DFT results

Formula, Symmetry, Case, Theory, Remark, Result
"amorphous mixed oxide of indium, gallium and zinc in the atomic proportions 1:4:1", -, "O atom (neighbours Ga at 1.84 Å (which has 5 O), Ga at 1.89 Å (5 O), Ga at 2.01 Å (6 O)), quenched structure 3, no defects, broadening of 1 eV, energy axis shifted so the ZnO peak matches experiment", r²SCAN with half a core hole, such values missed their lab check; a learned potential made the glass, X-ray absorption onset E_onset at the O K edge (0.25 Mb criterion) 532.74 eV; O K-edge XAS centroid (528–548 eV) 539.41 eV; energy of the 1st of 3 peaks in the oxygen K-edge X-ray absorption spectrum 535.2 eV; energy of the 2nd of 3 peaks in the O K-edge XANES 538.0 eV; energy of the 3rd of 3 absorption maxima at the oxygen K edge 540.4 eV
surface reaction C2H2(ads) → CHC(ads) + H(ads) on ScSi(010) with mixed Sc/Si termination (c < a < b), -, -, harmonic transition-state theory on optB88-vdW//rev-vdW-DF2, the same calculation in rev-vdW-DF2 missed its lab check on barriers, "decadic logarithm of the forward rate coefficient in s⁻¹ at 200 °C 5.9; decadic logarithm of the forward rate coefficient in s⁻¹ at 300 °C 7.3; decadic logarithm of the forward rate coefficient in s⁻¹ at 400 °C 8.3; log10 of the reverse rate constant in s⁻¹ at 300 °C, per site at unit coverages 5.8; log10 of the reactive sticking coefficient at 300 °C 0.0"
wurtzite aluminium nitride, "P63mc, no. 186", "Hf atom occupying an Al lattice site adjacent to interstitial N (Hf_Al–N_i), lowest-energy configuration for each charge state", r²SCAN, not checked against measurements, "lowest eigenvalue of the elastic dipole tensor in charge state 0 (positive for lattice expansion) 12.0 eV; intermediate principal elastic dipole component, charge 0 (sign convention: positive = expansive) 28.1 eV; largest principal value of the elastic dipole tensor in charge state 0 (positive for lattice expansion) 29.0 eV"
zinc-blende carborundum, -, "migration of the Mn interstitial, path: the lowest for long-range travel, charge +1", r²SCAN, a change of spin could lower the barrier; not checked against measurements, "migration barrier Em 2.42 eV; activation volume for migration (positive when the barrier increases with pressure) 7.7 Å³; lowest slope of migration energy vs. tensile biaxial strain in the (001) plane among hop orientations -161 meV/%; biaxial strain sensitivity of the activation energy for migration, (001) plane, tension positive, signed maximum over orientations -127 meV/%; minimum strain derivative of the migration barrier over orientations, uniaxial stress along [110] (tensile strain positive) -202 meV/%; max. dE_m/dε over orientations (uniaxial stress ∥ [110], tensile ε > 0) 31 meV/%"
pristine bixbyite In2O3(111), -, "etch step Br2(g) → Br (on 1 O) + Br (on 2 In) (Br2 breaking its Br-Br bond), in-plane cell area of 1.78 nm²", r²SCAN+rVV10, -, "computed thin-slab energy gap before the reaction step, taking surface states into account 1.39 eV; computed Eg of the thin slab at the TS, surface states included 1.39 eV; computed thin-slab energy gap with the products still on the surface, taking surface states into account 1.38 eV"
"amorphous mixed oxide of indium, gallium and zinc in the atomic proportions 2:1:2", -, "In atom (bonded to 5 O; to 6 O without the defect; 2.45 Å from the defect) at an O vacancy (charge 0; the missing O was bonded to 2 In and 2 Ga; nearest metals In at 1.9 Å, Ga at 2.1 Å, Ga at 2.2 Å, In at 2.4 Å and Zn at 2.9 Å)", HSE06 on r²SCAN geometries, "such values missed their lab check, which had only other elements; a learned potential made the glass; it may ionize in a larger cell", ¹¹⁵In nuclear quadrupole coupling constant (C_Q) 249 MHz
PdCu3(111) surface, "Pm-3m, no. 221", "L12 phase, 17.0 Å slab (1×1, relaxed), cut at a 2.12 Å layer spacing, both faces with Cu and Pd outermost", r²SCAN, -, electron work function 4.80 eV
OsHfP, "P-62m, no. 189", -, TASK, not checked against measurements; the lattice has imaginary phonons at 295 K in one or more functionals, "ballistic-limit conductance per cross-sectional area, current crossing the (0001) plane 0.684 ×10¹⁵ S/m²; ballistic-limit conductance per cross-sectional area, current crossing the (10-10) plane 0.295 ×10¹⁵ S/m²; ballistic-limit conductance per cross-sectional area, current crossing the (11-20) plane 0.294 ×10¹⁵ S/m²; ballistic-limit conductance per cross-sectional area, current crossing the (10-11) plane 0.597 ×10¹⁵ S/m²; orientation-averaged ballistic conductance per unit area 0.460 ×10¹⁵ S/m²"
Ga2O3 in the amorphous state, -, "Ga atom (bonded to 4 O; to 5 O without the defect; 2.28 Å from the defect) at an O vacancy (charge +2; the missing O was bonded to 3 Ga; nearest metals Ga at 2.3 Å, Ga at 2.3 Å, Ga at 2.5 Å, Ga at 3.1 Å and Ga at 3.1 Å)", r²SCAN, "not checked against measurements; a learned potential made the glass; without the cell's charged background, about 0.2 eV higher per unit of positive charge; with the core hole its sign may differ", "Ga 1s binding energy shift in the initial-state approximation, relative to the Ga mean in the pristine film 0.32 eV; Ga 1s binding energy shift without final-state effects, relative to the same atom in the absence of the defect 0.75 eV"
"amorphous mixed oxide of indium, gallium and zinc in the atomic proportions 4:2:3", -, "O atom (neighbours Zn at 1.89 Å (which has 4 O), In at 2.20 Å (3 O), In at 2.21 Å (6 O), In at 2.25 Å (6 O); 3.64 Å from the defect) at an O vacancy holding one H (charge 0; as H on metal; the missing O was bonded to 2 In and 1 Zn; nearest metals Zn at 1.9 Å, In at 1.9 Å, In at 2.9 Å, In at 2.9 Å and Ga at 3.2 Å)", r²SCAN, not checked against measurements; a learned potential made the glass; this form is never the stable one in HSE06, isotropic ¹⁷O hyperfine constant a_iso -50.2 MHz; smallest-magnitude ¹⁷O A-tensor principal component -34.9 MHz; principal value of A(¹⁷O) with the second-largest magnitude -35.0 MHz; ¹⁷O hyperfine principal value (largest in magnitude) -80.6 MHz
ordered Hf0.5Zr0.5O2, "Pc, no. 7", "Al atom occupying a Hf lattice site adjacent to a La atom occupying a Hf lattice site (Al_Hf–La_Hf), chemically ordered alloy, most stable configuration at every charge state", DD-r²SCAN, not checked against measurements, "P_min (q = -2, EF at VBM), lowest principal value of the elastic dipole tensor Pij (P > 0 for expansion) 4.1 eV; second-largest principal value of the elastic dipole tensor Pij at q = -2 with the Fermi level at the valence band edge (positive sign for expansion) 15.1 eV; largest elastic dipole eigenvalue at charge -2, Fermi energy at the valence-band maximum (positive if the lattice expands) 24.3 eV"
"EtNH2 adsorbed on Si(111), with one H on each top Si atom", -, 0.87 intact molecules per nm², RPBE-D3//r²SCAN+rVV10, not checked against measurements, E_ads (negative for stable adsorption) -0.23 eV
second intermediate in the aqueous cleavage of the Si-Si bond of Si(OH)3-Si(SiH3)(GeH3)2 (a cluster model of SiGe) by F⁻, -, "3 further explicit waters, etchant at 1 mol/L, associative path; at this point: with the bond broken and a new group on the center", ωB97M-V/SMD//B3LYP-D4, -, q_IAO(central Si) 1.99 e; intrinsic atomic orbital (IAO) charge of the departing silicon -0.41 e; Wiberg bond order of the new Si–F bond 0.61
SiH3SiH2SiH2_ad on the CoSi(100) facet terminated by both Co and Si and already bearing CO at a surface density of 3.4 nm⁻², -, A = 1.17 nm², rev-vdW-DF2, an adsorbate has partly split, net adsorbate charge (Bader partitioning of the electron density) 0.42 e; change in surface work function after adsorption -0.20 eV; top harmonic vibrational frequency of the adsorbed species 2163 cm^-1
amorphous SiO2 with a surface OH density of 4.1 nm⁻², -, "band of the rock of CH3 bonded to Si (the highest in wavenumber of 3 such; 2 modes per cell) at the reacting site after the step O-H* + SiMe3(NC4H8) → O-SiMe2(NC4H8)* + CH4, simulation cell of 1.5 nm²", r²SCAN+rVV10, "such values missed their lab check in r2SCAN+rVV10; one small patch, and a learned potential made the glass; the product may have lower forms", harmonic wave number of the lowest-energy mode in the band 825 cm^-1; ω_harm (highest mode of the band) 852 cm^-1
"aqueous conversion of [Ti(C7H4O3)(OH)4]²⁻ (octahedral, singlet, ligand bound by 1 carboxyl O and 1 phenolic O) to [TiO(C7H4O3)(OH)2]²⁻ (square pyramidal, singlet, ligand bound by 1 carboxyl O and 1 phenolic O)", -, "balanced by liquid water; ligand, in any protonation state: salicylate", LC-ωPBE-D3(BJ)/SMD//B3LYP-D4 with no outer waters, not checked against measurements, Gibbs energy change under standard-state conditions at 25 °C -28.2 kJ mol⁻¹
N dangling bond (backed by two Si) with added H near the interface of Si3N4 on the polar faces of GaN, -, "a-Si3N4/GaN(000-1) N-face, interface 2, 2.5 Å into the a-Si3N4", r²SCAN, one site in one model; shallow levels aren't counted; a lower structure may be missing; a form with H as a separate proton is probably lower, stable charge state for EF from EV to EC in GaN 0.00 e
"Ta-terminated TaN(111) / HfO2 (001) (monoclinic, space group P21/c) / Ta-terminated TaN(111) capacitor with shorted electrodes", -, "8 cation planes thick, clamped to the polar phase's lattice, twofold axis a along the polar phase's long axis, rock-salt TaN strained to fit the film, abrupt single-domain model, planes counted from an interface, mean of both sides", r²SCAN+rVV10, not checked against measurements, layer-averaged cation Bader charge (cation layer 1) 2.17 e; layer-averaged cation Bader charge (cation layer 2) 2.64 e; layer-averaged cation Bader charge (cation layer 3) 2.64 e; layer-averaged cation Bader charge (cation layer 4) 2.64 e
atomic I adsorbed on Ru(0001) precovered with 1.3 cod per nm², -, "1.59 nm² cell, cod: 1,5-cyclooctadiene", r²SCAN+rVV10//rev-vdW-DF2, the same calculation in rev-vdW-DF2 missed its lab check on clean surfaces, adsorption energy (negative values indicate binding) -3.84 eV
a-GaZnO (Ga:Zn = 5:1), -, "Ga atom (bonded to 4 O; 3.10 Å from the defect) at interstitial H (charge -1; as H on metal; nearest metals Ga at 1.7 Å, Zn at 1.7 Å, Ga at 3.0 Å, Ga at 3.1 Å and Ga at 3.2 Å)", HSE06 on r²SCAN geometries, such values missed their lab check; a learned potential made the glass; usually not the lowest form at this charge; includes a lasting rearrangement of the glass, ⁷¹Ga quadrupolar coupling constant C_Q -14.2 MHz
TiN(001)–amorphous Ta2O5–TiN(001) junction with O added at an areal density of 5.2 nm⁻², -, added O atom (bonded to 2 Ti at 1.81 to 1.82 Å with an angle of 102°; 1.8 Å into the amorphous Ta2O5 from the electrode's outer plane) at interstitial O (1.8 Å into the amorphous Ta2O5 from the electrode's outer plane) in a stack, r²SCAN ΔSCF, atoms' shifts narrowly missed their lab check; one small model of the interface; includes a wider rearrangement of the stack; atoms move off their sites; the shift's zero is unsure by a few tenths of an eV, O 1s core-level shift relative to the mean binding energy 3 to 5.5 Å from the metal in defect-free amorphous Ta2O5 -0.96 eV
a-InZnO (In:Zn = 2:1), -, "O atom (bonded to 2 In and 1 Zn; 2.39 Å from the defect) at an O vacancy (charge 0; the missing O was bonded to 3 In and 1 Zn; nearest metals Zn at 1.8 Å, In at 1.8 Å, In at 2.5 Å, In at 2.7 Å and Zn at 3.8 Å)", LAK on r²SCAN geometries, such values missed their lab check; a learned potential made the glass, ¹⁷O quadrupole coupling C_Q (eQV_zz/h) 3.92 MHz
"oxidation in aqueous solution of the Si-Si bond in Si(OH)2-Si on an edge of a ten-silicon-atom cage capped with H, mimicking a (100) face, by H2O2 together with F⁻ ions", -, "microsolvated by 3 additional waters, 1 M etchant with its components preassociated, oxidation via a stepwise route", LC-ωPBE-D3(BJ)/SMD//B3LYP-D4, this method missed its lab check, Gibbs free energy of the product complex relative to the separated reactants at 25 °C -501.4 kJ mol⁻¹
"amorphous mixed oxide of indium, gallium and zinc in the atomic proportions 1:1:2", -, "O atom (neighbours Ga at 1.87 Å (which has 3 O), Ga at 1.88 Å (4 O), In at 2.08 Å (4 O); 3.0 Å from the defect) at an O vacancy holding one H (charge 0; as H on metal; the missing O was bonded to 2 Ga and 1 Zn; nearest metals Ga at 1.5 Å, Zn at 2.0 Å, In at 3.0 Å, Zn at 3.2 Å and Zn at 3.3 Å)", HSE06 on r²SCAN geometries, a learned potential made the glass; this form is never the stable one in HSE06, s-orbital spin population in the atom's PAW sphere 0.010 electrons; α minus β p-electron population in the atom's PAW sphere 0.043 electrons
a-InGaO (In:Ga = 2:1), -, "O atom (bonded to 3 In and 1 Ga; to 2 In and 1 Ga without the defect; 3.05 Å from the defect) at an O vacancy holding two H (charge +2; as one H on metal and a hydroxyl; the missing O was bonded to 2 In and 2 Ga; nearest metals Ga at 1.8 Å, Ga at 1.9 Å, In at 2.7 Å, In at 3.2 Å and Ga at 3.5 Å)", LAK on r²SCAN geometries, such values missed their lab check; a learned potential made the glass; includes a lasting rearrangement of the glass, ¹⁷O quadrupole coupling C_Q (eQV_zz/h) 3.28 MHz
interstitial H near the interface of pseudomorphic Ge on Si(001), -, "7.3 Å deep in the Ge from interface 1, bonds to 2 Ge at charge +1 vs. 1 Ge at charge -1", HSE06, one site in one model; a metastable level; a charge may be bound only by the small cell; this method missed its lab check, "optical (vertical) transition level ε_opt(0→+1) above the valence band edge of Ge 0.23 eV; E_rel (q: 0 → +1, after the vertical transition) 0.02 eV; total mass-weighted displacement, +1/0 0.9 amu^½ Å"
"Mo(110)-(2×1)-O (θ = 1/2, 3-fold hollow sites)", -, "C atom (bonded to O and Ru) of intact adsorbed tricarbonyl(1,3-cyclohexadiene)ruthenium, coverage = 0.89/nm2", PBEsol ΔSCF on r²SCAN+rVV10 geometries, not checked against measurements; a bond of the surface opens, "core-level C 1s binding-energy shift (relative to C bonded to O and Ru in gaseous Ru(chd)(CO)3, after adding the adsorbate-free surface's work function) -1.61 eV"
gas-phase ion-pair formation e⁻ + ZrF(NMe2)2 → ZrF(NMe2)⁻ + NMe2⁺ (rearranged) + e⁻, -, -, B2GP-PLYP-D3(BJ)//ωB97X-D3(BJ), not checked against measurements, thermochemical threshold at 0 K 9.21 eV
hydroxylated α-Al2O3(0001) surface with 15.3 bridging OH groups per nm², -, "surface Al atom (bonded to 5 O; 1.4 Å below the adsorbate-free surface's top heavy atom; one of 2 alike) beside reacted MoCl5 (turned into Cl5HMoO (with OH from the slab, with no bond to the surface)), coverage = 0.73/nm2", r²SCAN ΔSCF on r²SCAN+rVV10 geometries, "its lab check passed, but had no case like this; its calibration, in a metal, may not carry over; other products may be lower", "Al 2p3/2 binding energy (referenced to the vacuum level of the adsorbate-free surface, calibrated to one measured line) 77.93 eV"
gallium monophosphide (GaP), "F-43m, no. 216", "substitutional O on the P site at the P core of a Lomer dislocation, Burgers vector 1/2⟨110⟩, line along ⟨110⟩, glide plane (001), core structure: 5/7 ring, one defect per 15.4 Å of line", r²SCAN, "this method missed its lab check in Si; includes the potential of a charged line, which depends on the cell; the crystal between the cell's cores is strongly sheared", "dislocation binding energy for a Fermi level 0.34 eV above the valence band maximum, positive if attractive 1.44 eV; dislocation binding energy for a Fermi level 1.14 eV above the valence band maximum, positive if attractive 2.12 eV"
a-InGaO (In:Ga = 3:1), -, "O atom (neighbours In at 2.12 Å (which has 5 O), In at 2.12 Å (6 O), In at 2.18 Å (5 O); 2.54 Å from the defect) at an O vacancy holding one H (charge +1; as H on metal; the missing O was bonded to 3 In and 1 Ga; nearest metals Ga at 2.0 Å, In at 2.1 Å, In at 2.2 Å, In at 2.4 Å and In at 3.6 Å)", LAK on r²SCAN geometries, such values missed their lab check; a learned potential made the glass, ¹⁷O quadrupole coupling C_Q (eQV_zz/h) 4.75 MHz; quadrupolar asymmetry parameter ηQ 0.81
O-vacancy defect in a-In-Ga-Zn-O of metal composition In:Ga:Zn = 5:1:6 (atomic), -, "162-atom cell, configuration 2", DD-PBE0 + transition-state theory with r²SCAN prefactors, a learned potential made the glass; not checked against measurements; corrected for the glass's own relaxation, "log10 of the pre-exponential factor of the diffusion coefficient in cm²/s, q = +2, from 100 to 400 °C -0.1"